We ran r2SCAN on the (100) surface plane of CdHg4Se3Te2 [Imm2, No. 44] (4.5 Å thick film) and found that its electron affinity (EA) is 4.1 eV.

When the (010) surface plane of PuOsB4 [Cmmm, No. 65] (4.7 Å thick film) is calculated with r2SCAN (remark: not the ground state), the work function φ is 2.9 eV.

When the (100) surface of Hf5N4 [I4/m] (3.5 Å film) is calculated with PBEsol, the work function φ is 2.8 eV.

We ran PBEsol on Mg2IrInO6 [R3] (remark: not the ground state) and found that its maximum site-projected spin moment is 0.925 μ_B.

We ran PBEsol on Nb on the Rh site (NbRh) in PdRhSe3 [R-3, No. 148] (substitution level 1/6) and found that its ΔE_sub is -0.5 eV.

When a neutral In-site vacancy (VIn) (site 3 of 4) in In4Al3AsSb6 [Cm, No. 8] (pure-element reservoirs, 42-atom supercell) is calculated with PBEsol (remark: doubtful), the E_form is 2.1 eV.

When Ru2Ir2Co [R3m, No. 160] is calculated with PBEsol, the electronic DOS in a window of about ±0.2 eV centered on the Fermi energy is 1.075 states/eV per atom, the spin polarization around the Fermi energy is -10.36 %, the Hill-averaged shear modulus G_H is 210.2 GPa, the aggregate Young's modulus Y (VRH) is 519.9 GPa, the elastic stiffness coefficient c11 is 659.0 GPa and the elastic stiffness coefficient c12 is 196.4 GPa.

When IrCo3Ni2 [P3m1, No. 156] is calculated with PBEsol (remark: without LO-TO splitting), the highest optical phonon frequency at Γ is 309 cm-1.

We ran PBEsol+SOC on the (001) surface of ScCr2Te4 [C2/m] (6.1 Å film) and found that its work function φ is 5.0 eV.

When ThTlAuSe3 [Cmcm] is calculated with PBE0, the optical transition energy (median) is 5.574 eV.

When the (11-20) surface plane of RbBiF6 [R-3, No. 148] (3.9 Å thick film) is calculated with HSE06, the calculated direct gap E_g,dir is 5.718 eV.

When SrBiO3 [R3, No. 146] is calculated with DD-r2SCANH, the calculated largest energy gap near the Fermi level is 3.449 eV and the calculated E_gap (HOMO-LUMO) is 3.449 eV.

We ran r2SCAN on Ca3MgTi4O12 [Pm, No. 6] (remark: doubtful: the cell and its end members may not have kept one structure) and found that its mixing enthalpy with respect to Pnma CaTiO3 and Pnma MgTiO3 is 17.39 meV per atom.

We ran r2SCAN on Cd on the Ag site (CdAg) in AgAlTe2 [I-42d, No. 122] (substitution level 1/8) and found that its ΔE_sub is 1.0 eV.

When Si on the As site (SiAs) (site 1 of 4) in Hf3Ni4As4 [P1, No. 1] (substitution level 1/12) is calculated with r2SCAN+SOC, the electronic DOS in a window of about ±0.4 eV centered on the Fermi energy is 0.340 states/eV per atom.

We ran PBEsol on the (001) surface plane of VNbO4 [I4_1/a, No. 88] (5.1 Å thick film) and found that its maximum site-projected spin moment is 1.327 μ_B.